Computed values

At the r2SCAN meta-GGA level, LiC2O4(BF4) [Cm] shows a magnetic moment of 0.00 μB per atom.